First-principles data

- TiMoC (I41md): r²SCAN+SOC formation energy per atom -0.47 eV per atom
- MgSc₂Br₆ (C2/m, No. 12): HSE06+D3(BJ) (remark: doubtful: it includes the strain energy of another functional's geometry) formation energy per atom -1.86 eV per atom
- Cu₂Al₂STe₃ (C2, No. 5): PBEsol formation energy per atom -0.40 eV per atom
- In₈Bi₄SeS₃ (C222, No. 21): AM05 (remark: doubtful: it includes the strain energy of another functional's geometry) formation energy per atom -0.21 eV per atom
- MgLaPd2Zn (I-4m2): SOGGA (remark: doubtful: it includes the strain energy of another functional's geometry) formation energy per atom -0.57 eV per atom
- SrAu2SiSe4 (I222): vdW-DF2 (remark: doubtful: it includes the strain energy of another functional's geometry) formation energy per atom -0.68 eV per atom
- Sb₄As₂TeS₃ (Cm, No. 8): PET-OMat-S (machine-learned potential) (remark: doubtful: it includes the strain energy of another functional's geometry) formation energy per atom -0.12 eV per atom
- Ti₃TaGa₂C₂ (P3m1, No. 156): PET-OMat-S (machine-learned potential) formation energy per atom -0.75 eV per atom
- CaZn2Sn2 (I4/mmm): OFR2 (remark: doubtful: it includes the strain energy of another functional's geometry) formation energy per atom -0.27 eV per atom
- CsK₃Ac₄Cl₁₆ (R3̄m, No. 166): r2SCAN formation energy per atom -2.61 eV per atom
- Nb₃ZnMgIn (I4/mmm, No. 139): LDA (remark: doubtful: it includes the strain energy of another functional's geometry) formation energy per atom 0.01 eV per atom
- La₂Pd₆Zn (P3̄m1, No. 164): rev-vdW-DF2 (remark: doubtful: it includes the strain energy of another functional's geometry) formation energy per atom -0.75 eV per atom
- Li₂CaBr₄ (C2/m, No. 12): PET-MAD-S 1.6+D3(BJ) (machine-learned potential) formation energy per atom -2.15 eV per atom
- MgPbGeSnSe4 (Imma): PET-OMat-S (machine-learned potential) formation energy per atom -0.55 eV per atom
- Y3Pt (Pnma): MACE-MPA-0 (machine-learned potential) formation energy per atom -0.71 eV per atom
- La₄HfZrRu₂As₄O₄ (I4̄2m, No. 121): PBEsol formation energy per atom -2.02 eV per atom
- Hf₄Rh₃Zn (I4/mmm, No. 139): vdW-DF3-opt2 (remark: doubtful: it includes the strain energy of another functional's geometry) formation energy per atom -0.68 eV per atom
- RbNa₂ReO₄ (I4̄, No. 82): SCAN+rVV10 formation energy per atom -1.77 eV per atom
- Ba₃La₂Y₂O₉ (R3, No. 146): PBEsol formation energy per atom -3.23 eV per atom
- Ti₂PdN (P6₃/mmc, No. 194): HSE06 (remark: doubtful: it includes the strain energy of another functional's geometry) formation energy per atom -1.25 eV per atom
- Sr3NBi (P63/mmc): r2SCAN formation energy per atom -1.06 eV per atom
- NiPtS₂ (I4₁22, No. 98): PET-OMat-S (machine-learned potential) formation energy per atom -0.37 eV per atom
- Sc₂Nb₂Fe₂Si₃Ge (Cm, No. 8): MACE-MPA-0 (machine-learned potential) formation energy per atom -0.61 eV per atom
- In₂AlP₃ (Cmc2₁, No. 36): PBEsol formation energy per atom -0.31 eV per atom